tetragonal BaCoNiAs₂(100) slab in I-4m2, 6.1 Å thin film | PET-OMat-S (machine-learned potential) | surface energy 0.7 J/m^2
tetragonal strontium hafnate(100) slab in I4/mcm, 8.6 Å thin film | PBE (remark: doubtful: it includes the strain energy of another functional's geometry) | surface energy 1.3 J/m^2
tetragonal Bi₂OSe₂(100) slab in P4/nmm, 6.1 Å thin film | MACE-MPA-0 (machine-learned potential) | surface energy 0.5 J/m^2
Mg5ZnO6 in C2/m, (100) surface, 13.6 Å film | PET-OMat-S+D3(BJ) (machine-learned potential) | surface energy 2.6 J/m^2
β-silicon nitride(0001) slab, 7.2 Å thin film | non-SCC DFTB (tight binding) | surface energy 1.6 J/m^2 [experiment: Si3N4 (phase not stated): mean surface energy 1.8 J/m² (powder, clean, not oxidised)]
rhombohedral PbCdTe₂(11-20) slab in R-3m, 4.4 Å thin film | PBEsol | surface energy 0.2 J/m^2
FeSi-type RuGe(001) slab, 9.7 Å thin film | PBE (remark: doubtful: it includes the strain energy of another functional's geometry) | surface energy 1.6 J/m^2
monoclinic gallium sesquisulfide(010) slab, 6.6 Å thin film | PET-OMat-S (machine-learned potential) | surface energy 0.3 J/m^2